{"compound": "In4As2NSb", "space_group": "Pm", "method": "PET-MAD-S 1.6 (machine-learned potential)", "bulk modulus K [GPa]": 61}
{"compound": "rock-salt YN", "space_group": "Fm-3m", "method": "PBE", "bulk modulus K [GPa]": 160}